AlN (space group P63mc) doped with 1.3×10²¹ cm⁻³ Si (2.78% of the Al sublattice), neutral dopant superlattice, lattice fixed at the undoped r2SCAN value, C_s site, without SOC / LAK on r²SCAN geometries (remark: not checked against measurements; another form is close in energy, and other methods may prefer it) / M_rms·V_cell for dopant scattering of electrons (q = 0.63 Å⁻¹, states 0.80 eV from E_c): 46 eV Å³
α-cristobalite SiO2(101) with a single-silanol density of 4.9 nm⁻², band of the Si-O stretch of OH bonded to Si (mixed with the bend of OH bonded to Si; motion of the slab's own bonds; 6 modes per cell) at the reacting site before the step O-H* + HfCp(NMe2)3 → O-Hf(C5H5)(NMe2)2* + HNMe2, cell area 1.6 nm² / rev-vdW-DF2 (remark: such values missed their lab check in r2SCAN+rVV10) / harmonic freq. (intensity-weighted avg.): 894 cm-1
the transition state in the aqueous cleavage of the Mo-N bond of MoO2(OH)-NHMoO2OH (a cluster model of the oxidised surface of a nitride of Mo) by water, 3 further explicit waters, in pure water, hydrolysis; at this point: Mo-N breaks / B3LYP-D4/C-PCM / molybdenum–nitrogen separation along the bond to the leaving group: 3.145 Å / magnitude of the imaginary wavenumber: 64 cm-1
tetragonal rutile SnO2, Fe_i, q = +2, S = 4/2, n_def = 1×10²⁰ cm⁻³, without phonon–carrier scattering, orientational average / r²SCAN + T-matrix and Boltzmann transport (remark: this method missed its lab check on dopants that give free carriers; the defect's scattering is probably a little low; leaves out scattering by the defect's spin or reorientation) / κ_ph at 300 K for a 20 nm phonon-boundary scattering length: 9.19 W m-1 K-1 / κ_ph at 300 K for a 100 nm phonon-boundary scattering length: 15.5 W m-1 K-1 / κ_ph at 300 K for a 1000 nm phonon-boundary scattering length: 23.5 W m-1 K-1
amorphous Al2SiO5 network, reaction Al-O + NH3 → Al-NH2 + H-O of one molecule with one Al-O bond, one typical reaction site, bond length 1.8 Å, first shell of the attacked Al: 4 O, of the leaving O: 1 Si and 2 Al at 92° and 138° to the bond / PBE0-D3(BJ) on r²SCAN+rVV10 geometries (remark: not checked against measurements; a learned potential made the glass; other bonds change too; the search is unsure in glasses with a metal) / energy of the molecular precursor state relative to the gas-phase molecule plus the empty glass: -0.20 eV
nitrided SiO2 on the polar faces of 4H-SiC, C atom (bonded to 3 Si at 1.83 to 1.85 Å and 1 Al at 1.91 Å; bonded to the added Al; 4.0 Å into the 4H-SiC from the interface at the Si face (0001) of 4H-SiC) at Al on Si's site with added H (charge 0; 1.5 Å into the 4H-SiC from the interface at the Si face (0001) of 4H-SiC) in a stack / hybrid DFT (HSE06) (remark: one small model of the interface) / ground-state IAO charge of C: -1.15 e
TaP (#109), isolated 1.83 nm thick (100) slab, 11-layer slab / DFT (r2SCAN) (remark: magnetic here, unlike the bulk, perhaps spuriously; functionals differ widely on its moments) / maximum atomic magnetic moment: 0.29 Bohr magnetons / minimum atomic magnetic moment m_min (negative when opposite to the largest moment): -0.05 Bohr magnetons / sum of local magnetic moments per 44-atom cell: 0.56 Bohr magnetons
the reaction Ta(CH3)3Cl2* → Ta(CH3)3Cl* + Cl* on Si-terminated TaSi2(10-12) precovered with 3.9 N(CH3)2 per nm², 1.53 nm² cell / optB88-vdW//rev-vdW-DF2 (remark: the same calculation in rev-vdW-DF2 missed its lab check on clean surfaces' barriers) / activation energy from the adsorbed reactant: 1.38 eV / E_TS − E(gas-phase reactant): 0.70 eV
adsorbate-free (-111) face of monoclinic-phase HfO2, band of the skeletal bend at N bonded to two C and Hf (mixed with the Hf-N stretch of N bonded to two C and Hf; rock of CH3 bonded to N; the higher in wavenumber of 2 such; one mode per cell) at the reacting site after the step SiMe2(NMe2)2 → SiMe2(NMe2)* + NMe2*, cell area 1.3 nm² / r²SCAN+rVV10 (remark: the product may have lower forms) / weight of the assigned motion in the band: 38 %
CCCHCHCO on the (100) surface of iridium / RPBE//rev-vdW-DF2 (remark: the same calculation in rev-vdW-DF2 missed its lab check) / E_form (ref. CH4(g), H2O(g), H2(g)): 6.84 eV
reaction Zr(CH3O)(MeCp)2(CH3)* → Zr(CH3O)(MeCp)2* + CH3* on Al-terminated D023-ZrAl3(110) / RPBE//rev-vdW-DF2 (remark: this method puts whole depositions too far uphill) / reaction energy with each species adsorbed separately: -0.73 eV
HfO2/SiO2 on Si0.75Ge0.25(001) strained to Si, O atom (bonded to 1 B at 1.33 Å and 1 Si at 1.66 Å with an angle of 136°; bonded to the added B; 0.2 Å into the Si0.75Ge0.25 from the Si0.75Ge0.25/SiO2 interface at the channel's lower face) at a Si dangling bond (backed by two Ge and one O) with B in place of the Si (charge 0; 0.9 Å into the Si0.75Ge0.25 from the Si0.75Ge0.25/SiO2 interface at the channel's lower face) in a stack / PBEsol ΔSCF on HSE06 geometries (remark: atoms' shifts narrowly missed their lab check; one small model of the interface; the alloy is an ordered stand-in; includes this model's interface dipole) / ΔBE of O 1s (reference: mean line inside the a-SiO2 on top of the channel, defect absent): -0.63 eV / initial-state part of the O 1s shift relative to the mean line inside the amorphous SiO2 on the channel's upper face without the defect: 0.47 eV / final-state part of the O 1s CLS referenced to the defect-free amorphous SiO2 mean line on the channel's upper face: -1.10 eV
TiN(001)/a-Al2O3/TiN(001) MIM structure with 5.2 added oxygen atoms per nm², added Si atom (bonded to 5 O at 1.71 to 1.84 Å; 2.2 Å into the amorphous Al2O3 from the electrode's outer plane) at Si on Al's site (2.2 Å into the amorphous Al2O3 from the electrode's outer plane) in a stack / PBEsol ΔSCF on r²SCAN geometries (remark: atoms' shifts narrowly missed their lab check; one small model of the interface; the stack has a lower, rebuilt form; the oxide's binding energies are probably too high) / Si 2p BE (vs. E_F, calibrated to one measured line): 102.58 eV
bare NiAl(110) surface, ordered monolayer of the phosphonic acid C10H6F17O3P (R-PO(OH)2 → RPO3H* + ½ H2, R = 1H,1H,2H,2H-perfluorodecyl), 2.89 molecules/nm², 1 per cell / BEEF-vdW on rev-vdW-DF2 geometries (remark: not checked against measurements) / SAM formation energy per molecule vs the unfunctionalized surface and gas-phase precursor (negative if exothermic): -2.83 eV / work function of the unfunctionalized surface: 4.91 eV
MgO (Fm-3m), Na on Mg's site next to Ti on Mg's site, charge -1, spin 1, about C2v symmetry, nucleus: Ti with 6 O at 2.13 to 2.20 Å, part of the defect and with the most spin / PBEsol on HSE06 geometries (remark: not checked against measurements) / ⁴⁷Ti quadrupolar coupling constant: -34.5 MHz
HfZrO4 (#7), Pt_Hf, polar orthorhombic phase, Hf and Zr in alternate (001) planes, charge -3, spin 1/2, about C1 symmetry, nucleus: Hf with 7 O at 1.99 to 2.29 Å, 3.21 Å from the atom with the most spin / DD-PBE0 on HSE06 geometries (remark: hardly checked against measurements for such a metal; this charge is never the stable one; the isotropic part lacks core polarization) / A_iso(¹⁷⁷Hf): -3.98 MHz / ¹⁷⁷Hf dipolar HFC A_dip (A∥ = A_iso + 2A_dip): -0.26 MHz
TiN(111) slab capped by a complete layer of NH in place of the next N plane, F atom (in ClF, which has no bond to the surface; bonded to Cl) of reacted ClF3 (split into ClF2 (on Ti) and F (on Ti)), 1.08 nm⁻² coverage / r²SCAN ΔSCF on r²SCAN+rVV10 geometries (remark: its lab check passed, but had no case like this; an idealized termination; other products may be lower; a charge-transfer final state, so the main line may lie higher) / F 1s binding energy (referenced to the Fermi level, calibrated to one measured line): 683.90 eV
LiF(100), top Li atom (originally bonded to 5 F) carrying 1 SCH3 (the surface has 1 F fewer), 1.18 nm² surface cell / r²SCAN+rVV10 / Bader net atomic charge (NAC) of Li: 0.91 e / total net charge on the ligands (Bader): -0.86 e / outward relaxation of the Li atom: 0.12 Å / shortest Li–surface bond length: 1.88 Å / no. of Li-surface bonds left: 4
ZnO, Mg_Zn-Cu_Zn complex, net charge +1, spin quantum number 1, approx. C1 local symmetry / PBEsol on HSE06 geometries / sum of Cu atomic spin populations: 0.79 electrons / sum of Mg atomic spin populations: 0.00 electrons / sum of O atomic spin populations: 1.05 electrons / sum of Zn atomic spin populations: 0.16 electrons
W substituting for Ni at the coincidence interface of NiAl(110) with bcc Ta(110), one solute atom per 0.70 nm², matched at 2:3 surface cells, rotated by 0°, Ta strained by 0.1% and 0.1% / DFT (r2SCAN) (remark: not checked against measurements; an idealized interface, with no sites tried inside the Ta) / lowest segregation energy, referenced to a substitutional site in bulk NiAl (negative values favour segregation): -0.86 eV
ZrSiO4 (I41/amd), F on O's site next to a vacancy of Zr, charge -1 / DFT (r2SCAN) (remark: such values missed their lab check, which had only other elements) / initial-state Zr 3d core-level binding energy shift relative to the pristine crystal for an atom 3.0 Å from the defect center: -0.38 eV / initial-state Zr 3d core-level binding energy shift relative to the pristine crystal for an atom 3.5 Å from the defect center: -0.88 eV
TiTaN2 (#141), Fe_N, alloy with an ordered atomic arrangement / DFT (r2SCAN) / Bader charge on Fe: -1.61 e / local magnetic moment on Fe: 0 Bohr magnetons / trace of the relaxation volume tensor: 9.9 Å3 / nearest Fe–Ti separation: 2.16 Å / nearest Fe–Ta separation: 2.25 Å
the gas-phase ligand exchange RuH2F3 + AlH3 → RuH3F2 + AlH2F / PBE0-D3(BJ)//ωB97X-D3(BJ) (remark: not checked against measurements; a species has a lower, rearranged form; a species is a high-lying doublet, not what would really form) / enthalpy of reaction at 298 K: -312.4 kJ mol⁻¹
Al2SbAs (#115), Na_Al, alloy with an ordered atomic arrangement / DD-RSH-CAM (remark: this charge state isn't settled) / closest sodium–arsenic distance, charge state +1: 2.65 Å / displacement of Na from the lattice site in charge state +1: 1.05 Å
H diffusion along the coincidence interface of Cu(111) with O-terminated α-quartz SiO2(0001), 4:1 surface unit cells, twist angle 0°, in-plane strain in SiO2 of 2.8% and 2.8% / DFT (r2SCAN) (remark: this method missed its lab check; an idealized interface) / activation energy for diffusion along [-101] (including any defect formation energy): 1.28 eV / activation energy for diffusion along [1-21] (including any defect formation energy): 1.31 eV / change in diffusion activation energy from bulk to boundary (direction of lowest activation energy): 0.92 eV / activation energy in the easiest direction minus the bulk value, plus the segregation energy: -0.15 eV
amorphous 1:4:1 indium-gallium-zinc oxide, O atom (bonded to 1 In and 2 Ga; 2.64 Å from the defect) at interstitial H (charge +1; as a hydroxyl; nearest metals Zn at 2.4 Å, Ga at 2.5 Å, Ga at 2.5 Å, In at 2.7 Å and In at 2.8 Å) / DFT (r2SCAN) (remark: not checked against measurements; a learned potential made the glass; without the cell's charged background, about 0.2 eV higher per unit of positive charge; with the core hole its sign may differ) / ΔE_B(O 1s, initial state) with respect to the pristine-film O average: 0.08 eV / initial-state ΔBE(O 1s) vs. the same atom without the defect: 0.22 eV
AlN, H_i-Mg_Al complex, charge -1, spin 1/2, about Cs symmetry, nucleus: Al with 4 N at 1.87 to 1.90 Å, 4.0 Å from the atom with the most spin / hybrid DFT (HSE06) (remark: this charge is never the stable one; the isotropic part lacks core polarization) / smallest-magnitude principal component of A(²⁷Al): 24.2 MHz / aluminum-27 A-tensor principal value ranked second by magnitude: 24.2 MHz / principal ²⁷Al hyperfine coupling of largest magnitude: 31.1 MHz
amorphous 3:1:1 indium-gallium-zinc oxide, Zn atom (bonded to 5 O; 2.95 Å from the defect) at interstitial H (charge -1; as a hydroxyl; nearest metals Zn at 2.5 Å, In at 2.6 Å, In at 2.6 Å, Ga at 2.6 Å and In at 2.9 Å) / LAK on r²SCAN geometries (remark: such values missed their lab check; a learned potential made the glass; metals trap two of the electrons, and in HSE06 such forms are almost never as stable as charge +1; includes a lasting rearrangement of the glass) / ⁶⁷Zn NMR quadrupolar coupling parameter C_Q: -22.7 MHz
amorphous In-Ga oxide (In:Ga = 1:2), Ga atom (bonded to 5 O; 3.71 Å from the defect) at an O vacancy (charge +2; the missing O was bonded to 2 In and 2 Ga; nearest metals In at 2.0 Å, Ga at 2.3 Å, Ga at 2.4 Å, In at 2.5 Å and In at 3.5 Å) / DFT (r2SCAN) (remark: such values missed their lab check; a learned potential made the glass) / ⁷¹Ga NMR quadrupolar coupling parameter C_Q: -11.7 MHz / EFG asymmetry parameter η: 0.45
Si–O bond cleavage in Si(OH)3-OH by F⁻ in aqueous solution, no added explicit water, 1 mol L⁻¹ etchant, associative reaction path / B3LYP-D4/C-PCM (remark: this method missed its lab check; with so few waters the barrier may be far off) / ΔG(lower → upper point) at T = 25 °C using the barrier-determining pair from ωB97M-V: 55.5 kJ mol⁻¹
Ru(0001) covered by a quarter monolayer of hcp-hollow O in a (2×2) structure, band of the Pt-C stretch of CH bonded to two C and Pt (mixed with the skeletal bend at CH bonded to two C and Pt; one mode per cell) at the reacting site after the step Pt(MeCp)Me3 → C9H15Pt* + H* (Pt(MeCp)Me3 dissociates at a C-H bond of the ring's methyl), cell area 1.0 nm² / r²SCAN+rVV10 (remark: the product may have lower forms) / ⟨d⟩ of the stretching bonds: 2.335 Å / bond-parallel Cartesian force constant k_∥ between the two bonded atoms: 3.4 eV/Å² / weight of the assigned motion in the band: 29 %
a single Co adatom on Cu(100) with Ag in a quarter of its top layer / r²SCAN+rVV10 (remark: the added element's arrangement is assumed) / shortest distance to an Cu atom at the most stable adsorption site: 2.35 Å / height above the topmost atom of the clean surface at the most stable adsorption site: 1.39 Å / Bader charge at the preferred adsorption site: 0.17 e / abs(μ_spin) on the adatom (Hirshfeld, lowest site): 2.14 Bohr magnetons